Simulation summary

Formula & System & Method & Remark & Result \\
\hline
dimer-reconstructed Si(100)-(2×1) surface with each dimer atom capped by one H & etch step (*Ge)2(*SiH)SiF + HF(g) + H2O(g) → (*Ge)2SiF2 + *SiH2 + H2O(g) (HF breaking the Si-Si dimer bond, with H2O as the proton's relay; Ge in place of two of the site's Si neighbours), A = 1.18 nm² per surface cell & r2SCAN+rVV10 & - & lower bound on the magnitude of the transition-state imaginary frequency 371 cm⁻¹ \\
ClF₃ on am-SiO₂ with a surface Si-CH₃ concentration of 4.1×10¹⁴ cm⁻² & coverage 0.69 × 10¹⁴ cm⁻², molecular state & ωB97M-V//r2SCAN+rVV10 & not checked against measurements; one small patch, and a learned potential made the glass; at best metastable, as a reacted form is lower in r2SCAN+rVV10 & energy of adsorption, negative when adsorption is favorable -0.47 eV \\
amorphous InGaZnO₄ generated with a cooling rate of 3 K/ps & O atom (bonded to 2 In, 1 Ga and 1 Zn; 2.77 Å from the defect) at interstitial H (charge -1; as H on metal; nearest metals In at 1.7 Å, Zn at 2.5 Å, Ga at 2.7 Å, Ga at 2.7 Å and Ga at 3.6 Å) & LAK on r2SCAN geometries & such values missed their lab check; a learned potential made the glass; usually not the lowest form at this charge; includes a lasting rearrangement of the glass & ¹⁷O QCC (C_Q) 1.04 MHz \\
gas-phase abstraction Hf(N(CH3)2)4 + H → Hf(CH3NCH2)(N(CH3)2)3 + H2 & - & ωB97M-V//ωB97X-D3(BJ) & - & Eckart κ(T) for the highest transition state at T = 100 °C 2; Eckart κ(T) for the highest transition state at T = 200 °C 1.6; Eckart κ(T) for the highest transition state at T = 300 °C 1.4; Eckart κ(T) for the highest transition state at T = 400 °C 1.3 \\
alpha-Si₃N₄ & rhenium substitutional on silicon (ReSi), 6c Wyckoff site, 4 N neighbors, mean distance 1.74 Å & DFT (r2SCAN) & - & QTAIM charge of the Re atom with the defect in the +2 charge state 2.30 e; QTAIM charge of the Re atom with the defect in the +1 charge state 2.10 e; QTAIM charge of the Re atom with the defect in the 0 charge state 1.78 e; QTAIM charge of the Re atom with the defect in the -1 charge state 1.41 e \\
the reaction Ti(N(CH3)2)2(Cp)* → Ti(N(CH3)2)2* + (Cp)* on N/Ti-terminated TiN(100) & - & harmonic transition-state theory on r2SCAN+rVV10//rev-vdW-DF2 & the same calculation in rev-vdW-DF2 missed its lab check on barriers; DFT didn't follow the whole path & log10(k1/s⁻¹), forward step, T = 200 °C 2.4; log10(k1/s⁻¹), forward step, T = 300 °C 4.5; log10(k1/s⁻¹), forward step, T = 400 °C 6.0; log10 of the reverse reaction rate per site in s⁻¹ at unit coverages and 300 °C 9.2 \\
tetragonal BaTiO₃ & cobalt substitutional on titanium (CoTi) & DD-RSH-CAM & the perfect host is probably unstable at 0 K; the carriers may be the host's own; a charge may not be stable; a further charge may be stable; this method missed its lab check & highest stable charge state 3 e \\
clean Ru(0001) surface & reaction Hf(NMe2)4 → C8H23HfN4* + H* (by C-H scission; Hf(NMe2)4 = tetrakis(dimethylamido)hafnium) at a full inhibitor layer of 1-hexyne (bound by BuCCH → C6H9* + ½ H2; 6.3 per nm²), 10 Pa gas pressure, 1.57 nm² cell & transition-state theory on optB88-vdW//r2SCAN+rVV10 & not checked against measurements; a surface atom is drawn up, over an unknown barrier; from a constrained structure, not a true saddle; with estimated vibrations & Arrhenius activation energy for reaction from the adsorbed state (250 °C) 6.14 eV; common logarithm of the forward reaction rate coefficient (per second, from the adsorbed state) at 250 °C -50.5; log10 γ (γ = reaction probability per collision) at 250 °C -62.8 \\
SiCl₂CH₃ on Si-terminated C54-TiSi₂(111) & - & rev-vdW-DF2 & - & shortest Si-Ti distance (adsorbate Si, surface Ti) 2.66 Å; d(C–H) in the adsorbate 1.10 Å; d(C–Si) in the adsorbate 1.89 Å; longest silicon-chlorine bond length in the adsorbate 2.15 Å \\
interstitial H near the orthorhombic Hf₀.₅Zr₀.₅O₂(100)/amorphous SiO₂ interface & 1.4 Å into the amorphous SiO2 from interface 2, bonded to 1 O at charge +1, bonded to 1 Hf + 1 Zr at charge -1, Fermi level at the VBM of orthorhombic Hf0.5Zr0.5O2, against H2 molecules & HISS & one site in one model; not checked against measurements & E_form(q = +1) -4.68 eV \\
surface reaction AlH(CH₃)₂* + ScCl₃* ⟶ AlH(CH₃)₂Cl* + ScCl₂* on the Al/Sc-terminated Al₃Sc(111) slab & - & RPBE//rev-vdW-DF2 & this method puts whole depositions too far uphill & reaction energy with each species adsorbed separately 0.68 eV \\
amorphous HfO₂ surface bearing 6.7 OH groups per nm² & reaction OH* + PhCOOH → C7H5O2* + H2O (PhCOOH = benzoic acid), 10 Pa gas pressure, 1.19 nm² cell & transition-state theory on r2SCAN+rVV10 & this method missed its lab check on sticking probabilities; no saddle was found; one patch of a glass that a learned potential made; other bonds change too; the product can fall back, so it assumes a further step that takes 1 s; with estimated vibrations & log10(net TOF / s⁻¹) at 150 °C, without competing reactions -0.6; log10(net TOF / s⁻¹) at 250 °C, without competing reactions -0.4; log10(net TOF / s⁻¹) at 350 °C, without competing reactions 0.8; log10(net TOF / s⁻¹) at 450 °C, without competing reactions 1.0 \\
bare Pnma-NiSi(010) (shortest cell edge along b) & surface Ni atom (bonded to 4 Si, and to Cl of the adsorbate; 0.3 Å above the adsorbate-free surface's top heavy atom) beside intact adsorbed HfCl4, θ = 0.89 nm⁻² & r2SCAN+rVV10 & the thin slab distorts; the surface is metastable, as it has a lower form & shortest Ni-Si bond distance 2.28 Å; max. Ni-Si bond distance 2.35 Å; bond length between surface Ni and adsorbate Cl 2.39 Å \\
*MoCl₅ + *Al → *MoCl₄ + *AlCl on Mo(111) & - & rev-vdW-DF2 & this method puts whole depositions too far uphill & reaction energy with each species adsorbed separately -0.28 eV \\
MgCl2(10-14) & reaction Mg* + 2 Cl* + 2 HI(g) → Mg vacancy + MgI2(g) + 2 HCl(g) at a top Mg atom (originally bonded to 5 Cl), 1.56 nm² cell & RPBE//r2SCAN+rVV10 & r2SCAN+rVV10 missed its lab check on which materials etch & overall reaction energy, normalized per atom removed 1.85 eV \\
MnP-type IrSi & - & RPBE & not checked against measurements; the lattice has imaginary phonons at 295 K in one or more functionals & Sharvin conductance per unit area through the (001) plane 0.341 ×10¹⁵ S/m²; Sharvin conductance per unit area through the (100) plane 0.214 ×10¹⁵ S/m²; Sharvin conductance per unit area through the (010) plane 0.701 ×10¹⁵ S/m²; Sharvin conductance per unit area through the (110) plane 0.615 ×10¹⁵ S/m²; Sharvin conductance per unit area through the (101) plane 0.267 ×10¹⁵ S/m²; Sharvin conductance per unit area through the (011) plane 0.652 ×10¹⁵ S/m² \\
the aqueous cleavage of the Si-Ge bond of Si(GeH3)F2-GeH3 (a cluster model of SiGe) by HF & 3 further explicit waters, etchant at 1 mol/L, associative path & PBE0-D3(BJ)/SMD//B3LYP-D4 & this method missed its lab check; ωB97M-V's barriers for Ge and SiGe are far above those from measured etch rates & free energy of activation ΔG_act (25 °C, max. rise from reactants or any prior minimum) 66.1 kJ mol⁻¹; log10 of the per-bond transition state theory rate in s⁻¹ at 25 °C in 1 M etchant 1.2 \\
Pca21-phase HfO₂ doped with 12.5% Gd and 6.25% Si (cation-site basis) and containing 3.12% compensating O vacancies (O-site basis) & fully relaxed, single Hf₂₆Gd₄Si₂O₆₂ SQS & r2SCAN+rVV10 & not checked against measurements; the polar phase is strongly distorted & direction-averaged optical permittivity 4.48 \\
unsupported 6-cation-layer ZrO₂ (110) slab cleaved from the tetragonal P42/nmc phase & indices for (a, b, c) = (3.6, 3.6, 5.2) Å, 2 HCl(ads) per 26 Å² on each side & PBEsol on r2SCAN+rVV10 geometries & not checked against measurements & total energy of the corresponding bulk phase relative to the bulk m-phase (P21/c) 78.7 meV per cation \\
dissociation of gaseous SiCl₂(C₂H₄) into SiCl₂ and C₂H₄ & - & r2SCAN-D4//ωB97X-D3(BJ) & not checked against measurements & energy required to break the bond at T = 0 K 1.17 eV \\
free-standing Hf₀.₅Zr₀.₅O₂ slab (parent phase: polar orthorhombic Pca21, orientation: (011), cation layers: 4) & polar c axis, layer-by-layer Hf/Zr ordering, coverage of 3 H₂O on each face with 1 H⁺ relocated from the positive to the negative face, both per 37 Å² & PBEsol on r2SCAN+rVV10 geometries & not checked against measurements; sensitive to the arrangement of H & E_vac(P+ face) − E_vac(P− face) 0.76 eV \\
gaseous ScBr3 & name: scandium tribromide & ωB97M-V without VV10//ωB97X-D3(BJ) & not checked against measurements & isotropic static electronic polarizability 14.9 Å³ \\
reaction IrCp(CO)* → Ir(CO)* + (Cp)* on Al/Ir-terminated IrAl(110) & - & harmonic transition-state theory on rev-vdW-DF2 & this method missed its lab check on barriers & log10(k1/s⁻¹), forward step, T = 200 °C 2.7; log10(k1/s⁻¹), forward step, T = 300 °C 4.5; log10(k1/s⁻¹), forward step, T = 400 °C 5.7; log10 of the reverse reaction rate per site in s⁻¹ at unit coverages and 300 °C 9.0 \\
gas-phase dissociative ionization e⁻ + Ni(CO)2(NMe3) → Ni(CO)2 + NMe3⁺ + 2 e⁻ & - & PBE0-D3(BJ)//ωB97X-D3(BJ) & not checked against measurements & thermodynamic energy threshold E_thr at 0 K 8.57 eV \\
single Hf_Al defect 2.8 Å beneath the Al-terminated RuAl(100) surface & - & rev-vdW-DF2 & - & h_Hf above the clean-surface top atomic plane -2.82 Å; deviation of the hafnium atom from the regular lattice position 0.00 Å; d_min(Hf–Ru) 2.64 Å; d_min(Hf–Al) 2.92 Å; Hf Bader charge 1.43 e; maximum relaxation distance of any host atom 0.11 Å \\
amorphous indium-zinc oxide (1:3 In:Zn) & O atom (bonded to 1 In and 4 Zn at 1.98 to 2.29 Å), no defects, quench #2 & r2SCAN with semicore states & such values missed their lab check; a learned potential made the glass & ¹⁷O QCC (C_Q) -1.64 MHz \\
Ca/Zr co-substituted wurtzite GaN with cation-site fractions of 4.17% Ca and 4.17% Zr & fully relaxed, single Ga₄₄Ca₂Zr₂N₄₈ SQS & hybrid DFT (HSE06) & not checked against measurements & k_t² 2.9 % \\
gas-phase reaction ZnMe(CF3) → Zn(CF3) + Me & - & a collision-limit estimate on ωB97M(2)//PBE0-D3(BJ) & not checked against measurements & upper bound on log10(k∞/s⁻¹) at 200 °C -17.2; upper bound on log10(k∞/s⁻¹) at 300 °C -11.1; upper bound on log10(k∞/s⁻¹) at 400 °C -6.7 \\
amorphous In-Ga-Zn oxide (In:Ga:Zn = 1:3:6) & Ga atom (neighbours O at 1.82, 1.86, 1.88 and 1.91 Å; nearest metal Ga at 2.97 Å; 5.14 Å from the defect) at an O vacancy holding one H (charge 0; as H on metal; the missing O was bonded to 2 Ga and 2 Zn; nearest metals Zn at 1.8 Å, Zn at 2.2 Å, Ga at 2.7 Å, Ga at 3.1 Å and Ga at 3.4 Å) & LAK on r2SCAN geometries & not checked against measurements; a learned potential made the glass; the isotropic part lacks core polarization; this form is never the stable one in HSE06 & Fermi contact term of the ⁶⁹Ga nucleus 32.5 MHz; ⁶⁹Ga hyperfine tensor principal component with the smallest absolute value 30.6 MHz; principal value of A(⁶⁹Ga) with the second-largest magnitude 31.0 MHz; ⁶⁹Ga hyperfine tensor eigenvalue of greatest magnitude 36.0 MHz \\
gaseous SnCl4(NCMe) & NCMe: acetonitrile & PBE0-D3(BJ) & - & permanent dipole moment 8.36 D; E(HOMO) -8.67 eV; calculated frontier orbital energy gap 6.15 eV; ZPE correction to the electronic energy 135.3 kJ mol⁻¹; standard entropy S° at 298 K 477 J/(mol K); harmonic ν̃ of the most intense IR band 393 cm⁻¹ \\
(100) HfF₄ with one additional HfF₄ unit & reaction Hf* + F* + Al(CH3)3(g) → Hf(CH3)* + AlF(CH3)2(g) at the added Hf atom (originally bonded to 6 F), A = 1.52 nm² per surface cell & r2SCAN+rVV10 & not checked against measurements & energy change on ligand uptake 0.21 eV \\